Computed values

compound & space group & case & functional & remark & thermopower at room temperature for a doping level of 1e+18 cm⁻³ [μV/K] & thermopower at room temperature for a doping level of 1e+19 cm⁻³ [μV/K] & thermopower at room temperature for a doping level of 1e+20 cm⁻³ [μV/K] & thermopower at room temperature for a doping level of 1e+21 cm⁻³ [μV/K] \\
\hline
CsC$_4$O$_3$N$_2$H$_4$I & P$\bar{1}$ & free carriers (electrons) & HSE06+SOC & The electrons are so heavy that they may hop rather than move in bands, which the calculation assumes & -683 & -485 & -286 & -82 \\